Compound, Space group, System, Method, Remark, Result
amorphous oxide of Ga and Zn in the atomic ratio 2:1, -, hydroxyl's O at interstitial H (charge -1; with two electrons trapped on metals), LAK on r2SCAN geometries, such values missed their lab check; a learned potential made the glass; most sites include a lasting rearrangement of the glass; most sites are probably less stable than at charge +1, size of the quadrupole coupling C_Q of ¹⁷O (mean over 6 sites) 5.21 MHz; size of the quadrupole coupling C_Q of ¹⁷O (lowest of 6 sites) 3.19 MHz; size of the quadrupole coupling C_Q of ¹⁷O (highest of 6 sites) 6.59 MHz; scatter (1σ) of the size of the quadrupole coupling C_Q of ¹⁷O (over 6 sites) 1.41 MHz
monoclinic P21/c HfO2, -, "0% biaxial strain relative to the polar phase's (101) plane, lowest-energy orientation for this phase", HSE06 on r2SCAN+rVV10 geometries, not checked against measurements; the monoclinic phase is strongly distorted, calculated band gap 6.41 eV
Si-C bond breaking by HF2⁻ in the water-solvated SiF3-CH3 cluster model of a low-permittivity organosilicate, -, "explicit solvation by 3 further H2O, 1 mol dm⁻³ etchant, by an associative mechanism", ωB97M-V/SMD//B3LYP-D4, this method missed its lab check; the change with temperature is unreliable, "Gibbs energy barrier at 80 °C (largest rise from the reactants or any minimum reached first) 118.0 kJ/mol; log10 of the Eyring rate per bond in s⁻¹ (80 °C, 1 mol/L of etchant) -4.6"
"I atom transfer from adsorbed AlHI to the Al-terminated Al3Ti(110) surface, leaving AlH*", -, -, harmonic transition-state theory on RPBE//rev-vdW-DF2, -, "log10 of the forward rate constant in s⁻¹ (200 °C) 11.0; log10 of the forward rate constant in s⁻¹ (300 °C) 11.4; log10 of the forward rate constant in s⁻¹ (400 °C) 11.6; log10 of the backward rate constant in s⁻¹ (300 °C, per site at unit coverages) 12.4"
Pca2₁ Hf0.5Zr0.5O2 with 6.25% Ti on the cation sites, -, "(001) film, +2% biaxial strain, one Hf15Zr15Ti2O64 SQS", r2SCAN+rVV10, not checked against measurements, mean static permittivity (at fixed strain) 27.4; static permittivity normal to the film (at fixed strain) 28.6; mean optical permittivity 4.98; static permittivity along the long axis a (at fixed strain) 22.1; static permittivity along b (at fixed strain) 31.5; static permittivity along the polar axis c (at fixed strain) 28.6
the reaction W(CH3)Cl4* → WCl4* + CH3* on W(110), -, -, harmonic transition-state theory on r2SCAN+rVV10//rev-vdW-DF2, the same calculation in rev-vdW-DF2 missed its lab check on barriers, "log10 of the forward rate constant in s⁻¹ (200 °C) 9.7; log10 of the forward rate constant in s⁻¹ (300 °C) 10.2; log10 of the forward rate constant in s⁻¹ (400 °C) 10.6; log10 of the backward rate constant in s⁻¹ (300 °C, per site at unit coverages) 3.2"
"Ge(100)-(2×1), with one OH and one H on each dimer, and every OH on the same side of the row", -, "band of the symmetric C-H stretch of CH2 bonded to C and N (2 modes per cell) at the reacting site after the step O-H* + Hf(NEtMe)4 → O-Hf(NEtMe)3* + HNEtMe, 1.3 nm² cell", r2SCAN+rVV10, the product may have lower forms, harmonic wavenumber (intensity-weighted mean) 2917 cm-1; anharmonic wavenumber (Morse estimate) 2779 cm-1; harmonic wavenumber with D in place of H 2120 cm-1
gas-phase dissociative electron attachment e⁻ + WCl5(OEt) → WCl5 + OEt⁻, -, -, PBE0-D3(BJ)//ωB97X-D3(BJ), not checked against measurements, thermochemical threshold energy at 0 K 1.26 eV
reaction Ru(cyclo[C(C(CH3)2)CHCHC(CH3)CHCH])(chd)* → Ru(chd)* + cyclo[C(C(CH3)2)CHCHC(CH3)CHCH]* on Ru(10-11), -, "chd: 1,3-cyclohexadiene", harmonic transition-state theory on RPBE//rev-vdW-DF2, "close to its periodic image, so may depend on the cell's size", "log10 of the forward rate constant in s⁻¹ (200 °C) 12.7; log10 of the forward rate constant in s⁻¹ (300 °C) 12.9; log10 of the forward rate constant in s⁻¹ (400 °C) 13.0; log10 of the backward rate constant in s⁻¹ (300 °C, per site at unit coverages) 1.0"
an O vacancy near the interface of Al2O3 on Si(001), -, "0.2 Å into the amorphous Al2O3 from interface 1, the upper (001) face of Si against Al2O3, at a site bonded to 1 Al + 2 Si, Fermi level at the VBM of Si, against O2 molecules", HSE06 hybrid DFT, one site in one model; not checked against measurements, formation energy (charge 0) 4.40 eV
TlMg2Li, #225, r2SCAN-optimized geometry, r2SCAN meta-GGA, the lattice has imaginary phonons at 295 K in one or more functionals, mean Fermi velocity 8.13 ×10⁵ m/s
adsorbate-free Si(001)-(2×1), -, "reaction SiHCl3(g) → SiCl3* + H* (dissociative adsorption) at neighbouring atoms of two dimers in one row (bare Si and bare Si), 2.36 nm² simulation cell", r2SCAN+rVV10, -, Si-Si distance at the transition state (a bond that the reaction forms) 2.94 Å; H-Si distance at the transition state (a bond that the reaction forms) 2.00 Å; Si-H distance at the transition state (a bond that the reaction breaks) 1.55 Å; lower bound on the transition state's imaginary frequency 110 cm-1
gaseous SiH(vinyl), -, name: hydrido(vinyl)silicon, CCSD(T)//ωB97X-D3(BJ), not checked against measurements, vertical ionization energy 8.75 eV; adiabatic ionization energy 8.30 eV; vertical electron affinity 0.86 eV; adiabatic electron affinity 0.97 eV; anion vertical detachment energy 0.98 eV
reaction in which OH⁻ cleaves the P–F bond of [PH(O)2-F]⁻ dissolved in water, -, "direct reaction in 1 M etchant without forming an adduct, 3 extra explicit solvent waters", PBE0-D3(BJ)/SMD//B3LYP-D4, this method missed its lab check; continuum solvation is poor at so high a charge, "Gibbs energy of the reactant complex relative to the separated reactants (25 °C) 29.9 kJ/mol; Gibbs energy of the transition state relative to the separated reactants (P-O forms and P-F breaks, 25 °C) 85.5 kJ/mol; Gibbs energy of the product complex relative to the separated reactants (25 °C) -40.7 kJ/mol"
F-for-O substitution in amorphous In-Ga oxide with 3 In to every 1 Ga, -, -, HSE06 (relaxed in HSE06), a learned potential made the glass; not checked against measurements; the sites that gave a value needn't be typical, "standard deviation over sites of the reaction energy of filling the O vacancy (from ½F2, charge 0 when empty and +1 when filled, Fermi level at the conduction band minimum) 0.36 eV"
"loss of one B atom from adsorbed BNB to the Ir(211) surface, leaving BN* and B*", -, -, RPBE//rev-vdW-DF2, -, activation barrier from the adsorbed reactant 1.19 eV
gas-phase reaction GaMe2(nPr) → GaMe2 + nPr, -, -, ωB97M-V//PBE0-D3(BJ) in PySCF, not checked against measurements, bond dissociation enthalpy at 298 K 301.6 kJ/mol
amorphous Si3N4 with 4.3 NH2 and 4.3 NH per nm², -, "reaction [C5H7O2]* + Mo(C6H6)2 → [C5H7O2]Mo(C6H6)* + C6H6 at a full inhibitor layer of acetylacetone (enol) (bound by Hacac + NH2* → C5H7O2* + NH3; 3.4 per nm²), 1.16 nm² cell, gas at 10 Pa", transition-state theory on r2SCAN+rVV10, "not checked against measurements; a structure isn't fully relaxed; from a constrained structure, not a true saddle; its edge-sharing tetrahedra may be unusually reactive; one patch of a glass that a learned potential made; the slab has a lower form; the top may be a constrained point on the way into the layer; with estimated vibrations", "log10 of the net rate per site in s⁻¹, ignoring competing reactions (150 °C) -14.1; log10 of the net rate per site in s⁻¹, ignoring competing reactions (250 °C) -11.5; log10 of the net rate per site in s⁻¹, ignoring competing reactions (350 °C) -9.7"
gas-phase dissociative ionization e⁻ + InMeCl2 → InMeCl⁺ + Cl + 2 e⁻, -, -, r2SCAN-D4//ωB97X-D3(BJ), not checked against measurements, thermochemical threshold energy at 0 K 10.91 eV
amorphous In-Ga-Zn oxide (In:Ga:Zn = 3:1:1), -, "O atom (bonded to 1 In, 1 Ga and 2 Zn at 1.92 to 2.17 Å), defect-free, quenched sample 2", r2SCAN with semicore states, such values missed their lab check; a learned potential made the glass, quadrupole coupling C_Q of ¹⁷O -2.32 MHz
a-SiC:H with 42 at.% H (modeled as Si40C44H60), -, "reaction Si-Si + NH3 → Si-NH2 + H-Si of one molecule with one Si-Si bond, for one 2.31 Å bond taken as typical, with Si (coordinated to 2 C and 2 Si, at 103°, 113° and 114° to the bond) displaced from the attacked Si (coordinated to 1 H, 2 C and 1 Si)", r2SCAN+rVV10, not checked against measurements; the glass is a bond-switching model, energy of the molecule beside the bond before it reacts (relative to the free gas and the empty glass) -0.08 eV
"TiN(111) surface with a full O monolayer at bulk-continuation N sites, one in three O present as O-H", -, "reaction O-H* + MoF6 → O-MoF5* + HF, 0.93 nm² slab cell, gas phase at 10 Pa", transition-state theory on r2SCAN+rVV10, this method missed its lab check on sticking probabilities, log10 of the reverse rate constant in s⁻¹ (250 °C) 8.8; log10 of the reaction probability per collision (250 °C) 0.0
NbRh3, Pm-3m, "averaged over orientations, single crystal with fully diffuse surfaces", r2SCAN with spin–orbit coupling + a Boltzmann size-effect model, not checked against measurements; its bulk resistivity comes from a calculation that missed its lab check, thin-film resistivity at 295 K (5 nm thick) 17.9 μΩ cm; thin-film resistivity at 295 K (10 nm thick) 13.5 μΩ cm; thin-film resistivity at 295 K (20 nm thick) 11.1 μΩ cm; thin-film resistivity at 295 K (50 nm thick) 9.53 μΩ cm
"Y/Ge co-doped HfO2 (12.5/6.25 cat.%, antipolar o-phase, Pbca) with 3.12% of its O sites vacant for charge balance", -, "no applied stress, one SQS realization with cell contents Hf26Y4Ge2O62", DFT-LDA, not checked against measurements, energy relative to the polar Pca21 phase -3.0 meV per formula unit